Calculated properties

orthorhombic MgSnN2 by a search for surface states (r2SCAN) (remark: may differ on a face or cut of like energy) -> calculated extent of unoccupied surface states into the band gap 0.03 eV, calculated energy by which filled surface states extend into the bandgap 0.28 eV, calculated portion of the bandgap spanned by surface states 0.31 eV
Ta4Nb2C5 (space group C2/m), (10-1) slab by RPBE -> RPBE ΔE_ads(*H) -0.29 eV, energy of adsorption of OH (GGA-RPBE) -0.875 eV, energy of adsorption of H minus that of OH using the Hammer–Hansen–Nørskov revised PBE (RPBE) functional 0.59 eV
Sr2PdSn6 (space group P-3m1), (11-20) slab by DFT-r2SCAN -> surface energy σ 0.5 J m-2
Zr2Te (space group C2/m), (001) slab by DFT-r2SCAN -> r2SCAN molecular adsorption energy of H2O -0.77 eV
Ba24NiHf5O36 (space group P-3) by DFT-r2SCAN -> shear elastic modulus 39 GPa, elastic modulus (E) 102 GPa
Ba24FeSn7O40 (space group C2) by DFT-r2SCAN -> shear elastic modulus 29 GPa, elastic modulus (E) 73 GPa
MgZnSnO4 (space group Imma) by DFT-HSE06 -> calculated direct gap Eg^dir 3.98 eV
TaFeSi (space group Pnma) by DFT (LDA) -> D_calc 11.49 g/cc, decomposition energy ΔEd (compound minus competing phases) -78 meV atom⁻¹, D(EF) 0.76 per eV per atom
Ag2CdGaSe4 (space group Pmn2_1) by r2SCAN+rVV10 -> V/N 26 Å³/atom
Hf4O (space group Cmce), (110) surface by DFT-r2SCAN -> surface energy σ 2.1 J m-2
Ba3OsN3 (space group P63/m), (0001) surface by DFT-r2SCAN -> surface energy σ 0.5 J m-2
Ag2SnSeS2 (space group Cmc2_1), (100) slab by r2SCAN+rVV10 -> E_vac − E_VBM 5.6 eV
monoclinic HfO2 (space group P21/c), (11-1) surface by band alignment (HSE06, as a correction to r2SCAN) -> conduction-band discontinuity ΔEC relative to cubic SiC at the HSE06 level 2.13 eV, hole barrier height Φh from cubic-phase SiC (HSE06) 1.36 eV, min(CBO, VBO) vs. cubic SiC (HSE06, most stable face) 1.36 eV
BiSbS3 (space group Pnma), (101) surface by r2SCAN+D4 -> surface energy σ 0.3 J m-2
Hf2CoAl8 (space group P4/mmm) by DFT-r2SCAN -> ΔHf -0.4 eV per atom
CrB-type NbB, (010) slab by RPBE -> RPBE molecular adsorption energy of CO -2.92 eV